First-principles data

r²SCAN+rVV10 predicts that hexagonal Pd2Si(10-10) on hexagonal GdInO3(11-20), lattice match 2 (remark: this method failed a lab check: work of separation) has an ideal work of separation of 1.76 J m⁻².
r²SCAN+rVV10 predicts that tetragonal Ta5Si3(110) on rhombohedral RbLaSe2(10-11) (remark: this method failed a lab check: work of separation) has an ideal work of separation of 1.26 J m⁻².